Computed values

Crystal  System  Functional  Si-O distance (bond to the leaving group) [Å]  Magnitude of the imaginary frequency [cm-1]  Si-O distance (forming bond) [Å]  Angle between the forming bond and the bond to the leaving group [degrees]
transition state in the aqueous cleavage of the Si-O bond of Si(CH3)3-OSi(OH)3 (a cluster model of a silylated oxide or low-k film) by water (helped by H2SO4)  3 further explicit waters, etchant at 1 mol/L, its parts already together, direct path with no adduct; at this point: Si-O forms, Si-O breaks and H transfer  B3LYP-D4/C-PCM  1.892  91  2.397  176